First-principles data

- α-cristobalite SiO2(101) surface with 4.9 single silanol groups per nm², those unreacted O-H bonds that were held in place (5 per cell) around the step O-H* + Ru(EtCp)(dmpd) → O-Ru(EtCp)* + Hdmpd (dmpd = 2,4-dimethylpentadienyl), 1.6 nm² per periodic cell: finite-field PBEsol (remark: not checked against measurements; the product may have lower forms; each bond is taken as a local mode) ΣI_IR of their stretches (after the step, E ∥ surface normal) 22 km/mol
- OH/H-terminated Ge(100)-(2×1) (one of each per dimer, all OH on the same side of the dimer row), those unreacted Ge-H bonds that were held in place (4 per cell) around the step O-H* + Hf(NEtMe)4 → O-Hf(NEtMe)3* + HNEtMe, 1.3 nm² per periodic cell: finite-field PBEsol (remark: not checked against measurements; each bond is taken as a local mode) total IR intensity of their stretching modes before the reaction step (electric field normal to the surface) 75 km/mol
- a-Al2O3 with 7.2 surface OH sites per nm², those unreacted O-H bonds that were held in place (7 per cell) around the step O-H* + SiMe3(NMe2) → O-SiMe3* + HNMe2, 1.1 nm² per periodic cell: finite-field PBEsol (remark: not checked against measurements; one small patch, and a learned potential made the glass; the product may have lower forms; each bond is taken as a local mode) ΣI_IR of their stretches (after the step, E ∥ surface normal) 219 km/mol
- otherwise H-covered Si(110), those unreacted Si-H bonds that were held in place (7 per cell) around the step Br* + H* → HBr(g) (at two bonded surface atoms (Ge-Br and Ge-H)), 1.3 nm² cell: finite-field PBEsol (remark: not checked against measurements; the product may have lower forms; each bond is taken as a local mode) ΣI_IR of their stretches (after the step, E ∥ surface normal) 48 km/mol
- OH/H-terminated GaAs(110) (one OH on each surface Ga, one H on each surface As), those unreacted O-H bonds that were held in place (2 per cell) around the step O-H* + SiMe3(NMe2) → O-SiMe3* + HNMe2, 1.4 nm² per periodic cell: finite-field PBEsol (remark: not checked against measurements; each bond is taken as a local mode) total IR intensity of their stretching modes before the reaction step (electric field normal to the surface) 18 km/mol